At the transition-state theory on HSE06-D3(BJ)//r²SCAN+rVV10 level, the reaction SiH2(g) + CH3* → CH2(SiH3)* (insertion in a surface bond) at a surface Si atom on 3C-SiC(001)-2x1, H-covered except at the site (a neighbouring Si bears H, 1.52 nm² cell) (remark: not checked against measurements) shows a log₁₀ of the first-order rate constant for reaction from the adsorbed state, in s⁻¹, at 1100 °C of 10.1.

According to LAK with a full core hole on r²SCAN geometries, an O atom (neighbours Ga at 1.96 Å (which has 5 O), Zn at 2.09 Å (6 O), In at 2.19 Å (6 O), In at 2.23 Å (6 O)) in a-InGaZnO4 (cooling rate 270 K/ps) (defect-free, quenched sample 7, 1 eV broadening, energy scale calibrated to ZnO's measured peak) (remark: such values missed their lab check; a learned potential made the glass) has an O K-edge absorption onset at a cross section of 0.25 Mb of 531.84 eV, an O K-edge XAS centroid (528–548 eV) of 538.42 eV, an O K-edge XANES peak energy (peak 1 of 4) of 533.8 eV, an O K-edge absorption peak energy (2nd of 4 peaks) of 537.6 eV, a position of the 3rd of 4 oxygen K-edge X-ray absorption peaks of 540.4 eV and a X-ray absorption peak energy Ep (O K edge, 4th of 4 peaks) of 547.0 eV.

According to PBEsol on r²SCAN geometries, titanium diffusion via vacancies in V2AlC (No. 194) (on Al's site, paired with a vacancy of Al) (remark: the same calculation in r2SCAN missed its lab check) has an activation energy of diffusion at a fixed vacancy concentration of 1.03 eV.

According to LDA, Sr/Si co-doped zinc-blende AlN (4.17% Sr and 4.17% Si, as fractions of cation sites) (stress-free, one quasi-random Al44Sr2Si2N48 cell) (remark: the same calculation in HSE06 missed its lab check) has a calculated E_gap (counting any defect levels) of 1.8 eV.